Ni2 Pd1 Pt1 (112̄0) surface (R3̄m), 5.3 Å thick layer
functional: HSE06
remark: doubtful: it includes the strain energy of another functional's geometry
surface formation energy: 1.81 J m⁻²

O4 W1 Zn1 (P2₁/c)
functional: LDA
remark: doubtful: it includes the strain energy of another functional's geometry
formation enthalpy: -2.17 eV/atom
expt.: O4 W1 Zn1 (P2/c): formation enthalpy = -293 kcal/mol (298 K)

BaCdTiSe4 (P21/m)
functional: r2SCAN
theoretical bandgap energy: 1.64 eV

SnGeSe4 (P21/m), sheet, 2 layers
functional: HSE06+D3
ionization potential: 6.31 eV

Cl1 Sc1 Se1, neutral vacant scandium site (Va_Sc) in a sheet, periodic cell with 36 atoms
functional: r2SCAN
remark: doubtful
ionization potential: 6.91 eV

Sc2InAl2N5 (Imm2)
functional: PBEsol
remark: without LO-TO splitting
maximum zone-center phonon frequency (no LO-TO splitting): 690 cm⁻¹

Li1 Lu1 Te2 (112̄0) surface (R3̄m), 14.7 Å thick layer
functional: HSE06
ionization potential: 5.24 eV

Hf2 S5 Se1 Ti1, neutral vacant sulfur site (Va_S) (site 3 of 5) in a sheet, periodic cell with 27 atoms
functional: r2SCAN
height difference Δz between the highest and lowest atoms: 3.130 Å
avg. 1NN radial relaxation around the defect (+ outward, − inward): 0.321 Å
maximum host-atom displacement: 0.327 Å